First-principles data

According to the study of adsorption in HSE06+D4 (starting from r²SCAN's structures), the (100) facet of monoclinic IrSnZnMgSbO₈ (P2₁) (slab: large) has an energy of adsorption of OH from the D4-corrected HSE06 hybrid functional of 1.34 eV.